DFT results

Compound & Space group & Functional & Remark & Formation energy [eV/atom] \\
\hline
AgBaO$_4$P & P$\bar{4}$2c & SevenNet-0 (machine-learned potential) & - & -2.11 \\
Ga$_6$InN$_7$ & R3m & PET-OMat-S (machine-learned potential) & - & -0.40 \\
HgPSb & R3m & DFT (PBEsol) & - & 0.13 \\
Ag$_2$CoNi$_2$Rh & Cm & DFT (r2SCAN) & doubtful: it relaxed to a cell whose proportions differ from the given one's by over 8% & 0.20 \\
MgAg2SiTe4 & I-42m & DFT (r2SCAN) & - & -0.33 \\
CrHf$_4$Ti & Amm2 & DFT (PBEsol) & - & 0.12 \\
Pt$_7$Ta$_6$ & R$\bar{3}$m & OFR2 & doubtful: it includes the strain energy of another functional's geometry & -0.44 \\
ZnCoSe2 & P-4m2 & r²SCAN+rVV10 & - & -0.39 \\